## ordered LaNiSb0.5As0.5 in #187
DFT-r2SCAN results
permittivity at 633 nm (ε1): 2.8
permittivity at 633 nm (ε2): 17

## lanthanum iridium germanide (La2Ir2Ge) in #15
DFT-r2SCAN results
permittivity at 633 nm (ε1): 4.2
permittivity at 633 nm (ε2): 19

## titanium nickel phosphide (Ti5Ni4P4) in #87
DFT-r2SCAN results
permittivity at 633 nm (ε1): 1.3
permittivity at 633 nm (ε2): 17

## La2NiBeI in P-6m2
r²SCAN+rVV10 results
permittivity at 633 nm (ε1): 2.1
permittivity at 633 nm (ε2): 12

## Ca2Ag7 intermetallic in #63
DFT-r2SCAN results
permittivity at 633 nm (ε1): -15
permittivity at 633 nm (ε2): 6.2

## Y2ZrPd9 intermetallic in #123
DFT-r2SCAN results
permittivity at 633 nm (ε1): 27
permittivity at 633 nm (ε2): 27

## yttrium rhodium phosphide (YRhP) in #187
DFT-r2SCAN results
permittivity at 633 nm (ε1): -6.0
permittivity at 633 nm (ε2): 14

## IrAg2Zn5 intermetallic in #139
DFT-r2SCAN results
permittivity at 633 nm (ε1): -9.0
permittivity at 633 nm (ε2): 16

## Ni3PdGa3Al intermetallic in #146
DFT-r2SCAN results
permittivity at 633 nm (ε1): 3.6
permittivity at 633 nm (ε2): 21

## Hf3Zr2In intermetallic in #65
DFT-r2SCAN results
permittivity at 633 nm (ε1): -4.1
permittivity at 633 nm (ε2): 19

## Y5Ag4In intermetallic in #123
DFT-r2SCAN results
permittivity at 633 nm (ε1): -3.2
permittivity at 633 nm (ε2): 11

## Sc6PtAl5 in Cmmm
DFT-r2SCAN results
permittivity at 633 nm (ε1): -1.4
permittivity at 633 nm (ε2): 22

## strontium zinc silicide (SrZn2Si2) in #129
DFT-r2SCAN results
permittivity at 633 nm (ε1): 15
permittivity at 633 nm (ε2): 13

## Sc4SbPSe2 in #10
DFT-r2SCAN results
permittivity at 633 nm (ε1): 5.3
permittivity at 633 nm (ε2): 8.2

## calcium indium germanide (Ca2In3Ge2) in #65
DFT-r2SCAN results
permittivity at 633 nm (ε1): -13
permittivity at 633 nm (ε2): 21

## barium strontium platinum boride (Ba2SrPt7B2) in #166
DFT-r2SCAN results
permittivity at 633 nm (ε1): -3.0
permittivity at 633 nm (ε2): 16

## uranium iridium silicide (UIr2Si2) in #139
DFT-r2SCAN results
permittivity at 633 nm (ε1): 6.9
permittivity at 633 nm (ε2): 21

## Sc3RhAu2 in P4/mmm
DFT-r2SCAN results
permittivity at 633 nm (ε1): -3.6
permittivity at 633 nm (ε2): 5.9

## Mg6Pt5Zn in P2/m
DFT-r2SCAN results
permittivity at 633 nm (ε1): -12
permittivity at 633 nm (ε2): 18

## Ta2Nb6W intermetallic in #2
DFT-r2SCAN results
permittivity at 633 nm (ε1): -1.5
permittivity at 633 nm (ε2): 18

## zirconium copper germanide (Zr3Cu4Ge4) in #71
DFT-r2SCAN results
permittivity at 633 nm (ε1): 11
permittivity at 633 nm (ε2): 20

## palladium zirconium telluride (PdZr2Te4) in #12
r²SCAN+rVV10 results
permittivity at 633 nm (ε1): 4.9
permittivity at 633 nm (ε2): 13

## MnCu2Zn in Fm-3m
DFT-r2SCAN results
permittivity at 633 nm (ε1): -11
permittivity at 633 nm (ε2): 5.1

## Pd9PtBi2 intermetallic in #123
DFT-r2SCAN results
permittivity at 633 nm (ε1): -6.7
permittivity at 633 nm (ε2): 28

## Y3Se2S in #71
DFT-r2SCAN results
permittivity at 633 nm (ε1): -6.4
permittivity at 633 nm (ε2): 3.6

## yttrium cobalt germanide (Y2CoGe) in #38
DFT-r2SCAN results
permittivity at 633 nm (ε1): 2.2
permittivity at 633 nm (ε2): 17

## CaC6 in P63/mmc
DFT-r2SCAN results
permittivity at 633 nm (ε1): -6.5
permittivity at 633 nm (ε2): 2.3

## RhPt3Zn intermetallic in #63
DFT-r2SCAN results
permittivity at 633 nm (ε1): -13
permittivity at 633 nm (ε2): 33

## Y2HfPt3Si4 in P-4m2
DFT-r2SCAN results
permittivity at 633 nm (ε1): 4.3
permittivity at 633 nm (ε2): 19

## thulium rhodium boride (TmRh3B2) in #191
DFT-r2SCAN results
permittivity at 633 nm (ε1): -1.7
permittivity at 633 nm (ε2): 16

## Cu4TeSeS2 in I-4
DFT-r2SCAN results
permittivity at 633 nm (ε1): -5.8
permittivity at 633 nm (ε2): 1.7

## ReIr2 intermetallic in #63
DFT-r2SCAN results
permittivity at 633 nm (ε1): 4.4
permittivity at 633 nm (ε2): 35